Simulation summary

1. LiAgSr2As2 [P-4m2]: SOGGA mixing energy relative to LiSrAs and AgSrAs in the P4/nmm structure -17.44 meV/atom